Computed values

Task: estimate the r2SCAN result for BaBiClO$_2$ [Cmcm, #63].
Answer: rms displacement at 298 K (O, a) 0.097 Å, rms displacement at 298 K (O, b) 0.127 Å, rms displacement at 298 K (O, c) 0.094 Å, rms displacement at 298 K (Cl, a) 0.152 Å, rms displacement at 298 K (Cl, b) 0.149 Å and rms displacement at 298 K (Cl, c) 0.128 Å

Q: What does r2SCAN+U give for CaNiO$_8$S$_2$ [C2/m, #12]?
A: The volume is 12.1 Å³/atom.

Q: What does r2SCAN give for ZnTiN2 [P3m1] (remark: signs depend on the cell's orientation)?
A: The electrons' part of the Pockels coefficient (r51) is 0.84 pm/V, the electrons' part of the Pockels coefficient (r22) is -0.59 pm/V, the electrons' part of the Pockels coefficient (r13) is 0.62 pm/V and the electrons' part of the Pockels coefficient (r33) is -1.81 pm/V.

Q: What does HSE06 + SOC give for Bi2MgSe4 [R-3m]?
A: The undoped conductivity over relaxation time (a, 300 K) is 4.2e-05 ×10¹⁸ per Ω m s, the undoped conductivity over relaxation time (a, 600 K) is 0.018 ×10¹⁸ per Ω m s, the undoped conductivity over relaxation time (a, 900 K) is 0.17 ×10¹⁸ per Ω m s, the undoped conductivity over relaxation time (c, 300 K) is 2.2e-05 ×10¹⁸ per Ω m s, the undoped conductivity over relaxation time (c, 600 K) is 0.0079 ×10¹⁸ per Ω m s and the undoped conductivity over relaxation time (c, 900 K) is 0.064 ×10¹⁸ per Ω m s.